Q: What does r2SCAN give for Ga2O3 (R-3c, rhombohedral) (corundum phase)?
A: The Bader atomic charge on Ga, site with 6 O neighbours is 1.98 e and the Bader atomic charge on O, site with 4 Ga neighbours is -1.32 e.

Task: estimate the RPBE//rev-vdW-DF2 result for SiH3CH3 adsorbed on the Si-terminated (10-12) face of TaSi2 after preadsorption of 7.9 CH3 species per nm² (lateral cell area: 1.53 nm²) (remark: the same calculation in rev-vdW-DF2 missed its lab check on clean surfaces; the surface itself rearranges; the layer rearranges into a lower form than its reference; an adsorbed state may be short-lived).
Answer: ΔE_ads (negative for stable adsorption) 0.91 eV

Task: estimate the HISS result for interstitial H near the interface of amorphous Al2O3 on SnO(001) (5.3 Å into the SnO from interface 2, bonded to 1 O at charge +1, bonded to 2 Sn at charge -1) (remark: one site in one model; the same calculation in HSE06 missed its lab check).
Answer: U_eff = E(q+1) + E(q−1) − 2E(q) at q = 0 -0.78 eV

Task: estimate the r²SCAN+rVV10 result for the band of the bend of IrH bonded to 9 Ir and Si (mixed with the Si-Cl stretch of Cl bonded to Ir and Si; the lower in wavenumber of 2 such; one mode per cell) at the reacting site before the step SiH2Cl* → SiH2* + Cl* (earlier: SiH2Cl2 dissociates at its bond to Cl) on bare iridium (111) substrate (A_cell = 1.0 nm²) (remark: such values missed their lab check in r2SCAN+rVV10; one H had left the Si atom beforehand, which the equation doesn't show).
Answer: wave number (harmonic) 368 cm-1 and harmonic frequency of the deuterated isotopologue (D replacing H) 267 cm-1

Task: estimate the RPBE result for Si grain-boundary diffusion in the (11-22)[1-100] symmetric tilt GB of HCP Ru (remark: the same calculation in r2SCAN missed its lab check).
Answer: Arrhenius activation energy for diffusion along [1-100], including any point-defect formation term 3.49 eV, Arrhenius activation energy for diffusion along [11-2-3], including any point-defect formation term 3.30 eV, minimum activation energy over directions, referenced to bulk diffusion -0.72 eV and lowest grain-boundary diffusion activation energy relative to bulk, including the segregation energy -1.04 eV

Q: What does r²SCAN+rVV10 give for the etch step (*Si)(*SiH)2Si(OCH3) + H2O(g) → (*Si)(*SiH)Si(OCH3)(OH) + *SiH2 (H2O breaking the Si-Si chain bond) on Si(110) surface with each topmost Si atom bonded to one H atom (1.25 nm² slab model)?
A: The Δμz per cell (TS − initial surface, z pointing out of the surface) is 0.00 e Å, the q_Hirshfeld(reacting O, TS) is -0.23 e, the q_Hirshfeld(reacting H, TS) is 0.02 e and the change in outward dipole moment per cell from the initial surface to the adsorbed products is -0.03 e Å.

Task: estimate the r²SCAN+rVV10 result for the reaction Li* + N2H4(g) → Li(N2H4)* at a top Li atom (originally bonded to 5 F) on LiF(100) facet (A = 1.18 nm² per surface cell) (remark: not checked against measurements).
Answer: ligand-uptake reaction energy -0.56 eV

Task: estimate the DD-r²SCAN result for a zirconium atom occupying an aluminum lattice site adjacent to a fluorine atom occupying an oxygen lattice site in α-Al2O3 (R-3c, rhombohedral) (minimum-energy configuration at every charge state) (remark: the supercell may bias an open shell's anisotropy; not checked against measurements).
Answer: formation energy shift per percent of tensile biaxial (001) strain, q = +1, at EF = EV -287 meV/%, strain derivative of the defect formation energy for uniaxial stress along [100] (tensile strain positive), charge state +1, EF at the VBM, minimum over defect orientations -128 meV/% and strain coefficient of the formation energy (tension positive) for uniaxial loading along [100] with free lateral relaxation, most positive over orientations, charge +1, Fermi level at EV -72 meV/%

Q: What does PBEsol give for W replacing Si at the Σ9 (221) symmetric tilt grain boundary about [1-10] in fluorite-type CoSi2 (one segregated atom for every 1.27 nm² of boundary) (remark: not checked against measurements)?
A: The free-surface minus interface segregation energy per solute atom (Rice-Wang, negative = embrittling), with the solute at its as-cleaved surface site is 1.98 eV.

Q: What does PBEsol give for Cr on W's site at the 1/2⟨111⟩ 71° mixed dislocation in W (Im-3m) (Burgers vector 1/2⟨111⟩, line along ⟨111⟩, glide plane (110), one defect per 8.2 Å of line) (remark: the same calculation in r2SCAN missed its lab check)?
A: The segregation energy to the dislocation, sign chosen so that positive means attraction is 0.94 eV.

Q: What does r2SCAN give for I bound to the Ta vacancy in TaN (P-62m, hexagonal) (most favorable of the nonequivalent Ta sites, I surrounded by 3 N and 1 Ta atoms)?
A: The minimum I-N distance is 2.25 angstrom, the minimum I-Ta distance is 2.68 angstrom and the off-centre distance of iodine from the closest ideal tantalum site (vacated) is 0.31 angstrom.

Q: What does harmonic transition-state theory on optB88-vdW//rev-vdW-DF2 give for H2* → 2 H* on O-precovered Rh(211) (7.5 O/nm²) (lateral cell area: 1.07 nm²) (remark: the same calculation in rev-vdW-DF2 missed its lab check on clean surfaces' barriers; any barrier to entering the layer is left out)?
A: The log10 γ (reaction probability per gas-phase collision with the surface, no blocking by the layer, 300 °C) is -0.4.

Task: estimate the r2SCAN result for Ti-doped Ge (Fd-3m, 3.4×10²⁰ cm⁻³, 0.781 at.% substitutional Ti) (neutral dopants in a periodic supercell, undoped r2SCAN lattice parameters, without SOC, CBM taken at L) (remark: not checked against measurements).
Answer: doped-to-undoped conduction band velocity ratio at the filling level for one electron per dopant, corrected for supercell band folding 0.73, fraction of spectral weight remaining in the unfolded conduction band at the one-electron-per-dopant filling level 87 %, Ti-projected weight of the conduction band at the EF expected for one electron per dopant 12 % and projected weight of the undoped conduction band on the atom to be replaced, at the level one electron per dopant would reach 0.8 %

Task: estimate the r²SCAN+rVV10//rev-vdW-DF2 result for CH3CH2O adsorbed on the Mo(110) surface with 2.3 preadsorbed acetylacetonate ligands per nm² (1.75 nm² cell, acac: acetylacetonate) (remark: the same calculation in rev-vdW-DF2 missed its lab check on clean surfaces; the layer has a lower arrangement that the search missed).
Answer: formation energy w.r.t. CH4(g) + H2O(g) + H2(g) -0.02 eV

Task: estimate the r²SCAN+rVV10//rev-vdW-DF2 result for RhCl2* → RhCl* + Cl* on Al/Rh-terminated RhAl(110) with 5.9 preadsorbed AlCl per nm² (lateral cell area: 1.01 nm²) (remark: this method puts whole depositions too far uphill; the layer rearranges into a higher form than its reference, and a lower one may exist; an adsorbed state may be short-lived).
Answer: ΔrE for separately adsorbed species -2.77 eV

Q: What does CCSD(T)//ωB97X-D3(BJ) give for MoCl5 + SiHCl → Mo(SiHCl2)Cl4 (insertion, gas phase) (remark: the same calculation in ωB97M-V missed its lab check on transition metals' reaction enthalpies; an atom bridges the metal and another atom in the product)?
A: The reaction enthalpy ΔHr (298 K) is -249.0 kJ mol⁻¹.